## gas-phase reaction AlH(CH$_{3}$)$_{2}$ + HBr → AlH(CH$_{3}$)Br + CH$_{4}$
ωB97X-D3(BJ) results
Al-Br distance (new bond, first product): 2.26 Å
Mayer bond order of the new Al-Br bond in the first product: 1.15
net atomic charge of Al in the first product by Hirshfeld partitioning: 0.52 e
interatomic distance R(H-C) of the newly created bond in the second product: 1.10 Å
MBO(H–C) for the new bond in the second product: 1.00